{"compound": "rhombohedral Mn2Cr3AlS8", "space_group": "R-3m", "method": "PBEsol+SOC", "largest spin moment on one atom [μB]": 4.088, "largest orbital moment on one atom, in size [μB]": 0.025}